DFT results

crystal & space group & system & functional & remark & result \\
\hline
Hf-Zr-In compound HfZr$_5$In$_4$ & P4/mmm & (110) surface plane, slab thickness = 4.4 Å & HISS & - & theoretical band gap 0.0 eV \\
Pt4AuSn & P21/m & (001) surface, 13.8 Å film & hybrid DFT (HSE06) & - & vacuum work function 5.1 eV \\
Na3Ba3SbBi2 & P-62m & - & vdW-DF-cx & - & volume per atom 36 Å3/atom \\
barium zirconium oxide Ba$_2$Zr$_3$O$_8$ & C2/m & - & SG4 & - & electron effective mass m* 1.36 mₑ \\
BaSbAs & P3m1 & Ni substituting for As, 1 in 9 & hybrid DFT (HSE06) & - & N(E) within ~0.4 eV of E$_F$ 0.311 states/eV per atom \\
Y-Ru-Co compound Y$_2$RuCo & - & (110) thin film, with a thickness of about 7 Å & hybrid DFT (HSE06) & doubtful & vacuum work function 3.5 eV \\
La-Rh-Ni-Ga compound LaRh$_2$NiGa$_4$ & R$\bar{3}$m & (10$\bar{1}$0) surface plane, slab thickness = 6.0 Å & DFT (r2SCAN) & - & theoretical band gap 0.0 eV \\
Hg6SeTe5 & P2 & - & DFT (LDA) & - & theoretical widest band gap in the vicinity of the Fermi level 0.669 eV; theoretical HOMO-LUMO energy gap ΔE$_{HL}$ 0.669 eV \\
zirconium titanium selenide Zr$_2$TiSe$_6$ & - & V$_\text{Se}^{0}$ in a sheet, vs. pure elements, 36 atoms/cell & DFT-PBEsol & - & E$_f$ 2.0 eV \\
Co-Pt-Ni compound CoPt$_2$Ni$_3$ & Cm & - & DFT (r2SCAN) & - & unit-cell edge length a 11.18 Å; b-axis lattice constant 2.656 Å; unit-cell parameter c 5.186 Å; ρ 13.82 g cm⁻³; average nearest-neighbour interatomic distance 2.541 Å; cell angle beta (conventional cell) 102.7 degrees \\
Mn-W-Ir compound MnWIr$_6$ & P$\bar{6}$m2 & - & DFT-PBEsol & not the ground state & net magnetization 0.3 μB per atom \\
cobalt gallium germanide CoGaGe & F$\bar{4}$3m & - & DFT-PBEsol & - & formation enthalpy -0.2 eV/atom \\
Co3Cu4 & R3m & - & MEAM (force field) & - & bulk elastic modulus 177 GPa \\
strontium iridium aluminum germanide Sr$_2$Ir$_4$AlGe$_3$ & P$\bar{4}$m2 & V$_\text{Ge}^{0}$ (4-fold site), periodic cell with 30 atoms & TM & - & N(E) within ~0.4 eV of E$_F$ 0.397 states/eV per atom \\
Cu3Au-type PtNi$_3$ & - & Mg$_\text{Pt}$, 1 out of 8 & DFT (r2SCAN) & doubtful: the average over energy may be far from the value at the Fermi level itself, and can even change the other way & degree of spin polarisation around E$_F$ -66.76 % \\
ZrGeO$_4$ (zirconium orthogermanate) & P2$_1$/c & - & DFT-PBEsol & - & electron effective mass m* 0.53 mₑ \\